Crystal  Space group  Case  Method  Remark  max. displacement of host atoms [Å]
2H-silver nickelate  P6_3/mmc, #194  neutral vacancy on the O sublattice, 32-atom supercell  r2SCAN  doubtful: the cells may differ in a second way, such as a distortion that only some of them made, so their differences needn't come from the stated change  0.230